DFT results

According to transition-state theory on r2SCAN+rVV10, the reaction H2(g) + Cl* → H* + HCl(g) (exchange with a surface group; the two bonds swap partners) at a surface Si atom that is rebonded to a step on Si(001)-(2×1)-Cl surface with SB steps (rebonded) (4.73 nm² surface cell) (remark: not checked against measurements) has a log10 of the reaction rate per free site in s⁻¹ from the gas at 1 Torr and 400 °C of -10.2, a log10 of the reaction rate per free site in s⁻¹ from the gas at 1 Torr and 600 °C of -6.9, a log10 of the reaction rate per free site in s⁻¹ from the gas at 1 Torr and 800 °C of -4.7 and a log10 of the reaction rate per free site in s⁻¹ from the gas at 1 Torr and 1000 °C of -3.3.